{"compound": "HfTiN2", "space_group": "P-6m2", "method": "PW91", "DOS within ~0.2 eV of E_F [states/eV per atom]": 0.271}